First-principles data

Crystal; Symmetry; Method; Result
Sr2ZnSbAs; P21/m, no. 11; r²SCAN+rVV10; average electron effective mass 0.62 m0
MgZrCoRh; P4mm; r2SCAN; "abs(CQ) for Zr 9.84 MHz; maximum zirconium nuclear quadrupole resonance (NQR) frequency 2.95 MHz; cobalt electric field gradient (Vzz) -1.55 ×10²¹ V/m²; Co quadrupolar asymmetry parameter ηQ 0.00; abs(CQ) for Co 15.8 MHz; maximum cobalt nuclear quadrupole resonance (NQR) frequency 3.38 MHz"
K2CoI4; P21/m, no. 11; r²SCAN+U+rVV10; energy offset ΔE to the next same-spin valence band 0.02 eV
C13H18N2O3Sn; P-1, no. 2; HSE06; calculated E_gap 3.03 eV
Rb2CuAuH6; I4/mmm; r2SCAN; "DOS effective mass md* of the conduction band 4.2 m0; 300 K effective density of conduction-band states NC 2.1e+20 cm⁻³; energy separation between the two lowest conduction bands 0.94 eV; hole effective mass 0.47 m0; hole density-of-states effective mass 1.5 m0; 300 K effective density of valence-band states NV 4.7e+19 cm⁻³"
C16H10BrNO3; P-1, no. 2; r²SCAN with spin–orbit coupling; r2SCAN+SOC band gap 2.04 eV
VNiPt2; P4/mmm; r2SCAN; calculated E_gap 0.00 eV
Ti8Ga4CN3; P-3m1, no. 164; r2SCAN; "C 2p orbital occupancy per atom 3.3; mean energy of the filled carbon 2p states measured from the Fermi level -3.51 eV; N 2p orbital occupancy per atom 4.1; mean energy of the filled nitrogen 2p states measured from the Fermi level -5.61 eV"
Rb2CaPaTe4; P2/m; r²SCAN+rVV10; heat of formation -1.43 eV per atom
Pd3Pt3Cu2; Pmmm, no. 47; r2SCAN; density of states at the Fermi level with spin-orbit coupling 0.92 per eV per atom
Sr2Pt4InGa3; P-4m2, no. 115; r2SCAN; "G-modulus 14.0 GPa; Young's modulus of elasticity 40.1 GPa; ν 0.43; density ρ 10.3 g/cm3; modulus of hydrostatic compression 100 GPa; A^U 13"
La2Ni3Al5; Cmc21; r2SCAN; "plasma energy 2.78 eV; rms band velocity at the Fermi level 2.80 ×10⁵ m/s; ρ0λ product 19.6 ×10⁻¹⁶ Ω m²; minimum unscreened plasma frequency 1.84 eV; maximum Drude plasma frequency 3.98 eV; product of resistivity and electron mean free path along the most favourable axis 10.1 ×10⁻¹⁶ Ω m²"
Ba2CaAl2Ge2; Immm, no. 71; r2SCAN; mean atomic volume 29.6 Å^3/atom
Sr4CrTa3O12; Im-3m; r²SCAN+U; "C11 365 GPa; C12 102 GPa; C44 81.4 GPa"
Hf2Zr2N3; C2/m, no. 12; r2SCAN; "G-modulus 117 GPa; Young's modulus of elasticity 299 GPa; ν 0.27; density ρ 10.2 g/cm3; modulus of hydrostatic compression 219 GPa; A^U 0.18"
Ba2Ga3Si2; C2/m, no. 12; r2SCAN; "reflectivity (450 nm) 54 %; reflectivity (550 nm) 50 %; reflectivity (633 nm) 48 %; reflectivity (650 nm) 47 %"